formula; system; method; remark; E_B(O 1s) − ⟨E_B(O 1s, defect-free film)⟩ [eV]
amorphous In-Ga oxide (In:Ga = 3:1); "O atom (of a hydroxyl; neighbours Ga at 2.24 Å (which has 6 O), In at 2.26 Å (5 O), In at 2.28 Å (6 O); H at 0.969 Å; 0.97 Å from the defect) at interstitial H (charge -1; as a hydroxyl; nearest metals Ga at 2.4 Å, In at 2.6 Å, In at 2.7 Å, In at 2.8 Å and In at 2.9 Å)"; r2SCAN ΔSCF; "a learned potential made the glass; metals trap two of the electrons, and in HSE06 such forms are almost never as stable as charge +1; includes a lasting rearrangement of the glass; without the cell's charged background, about 0.2 eV higher per unit of positive charge"; 1.48